DFT results

With PET-OMat-S (machine-learned potential), we obtain for IrTaGe in P-42m a bulk modulus of 174 GPa.
With SevenNet-l3i5 (machine-learned potential), we obtain for Ni2MoNbTi4 in P4/mmm a bulk modulus of 154 GPa.
Calculations on Zn3La4 in R-3 with r²SCAN yield a bulk modulus of 43 GPa.
Calculations on Zn2PbCaO2S2 in P3m1 with rev-vdW-DF2 yield a bulk modulus of 72 GPa.